compound	space group	system	functional	result
CdIn2SeS3	Imm2	-	DFT-HSE06	calculated band gap 1.76 eV
Ti16Sn8O47Te	Cm	-	r2SCANh	magnetic moment 0.00 μB per atom
elpasolite caesium lithium yttrium chloride	Fm-3m	-	DFT-r2SCAN	magnetic moment 0.00 μB per atom
Ag5Au4Zn2	P2/m	(1 0 -2) face	DFT-r2SCAN	work function 4.32 eV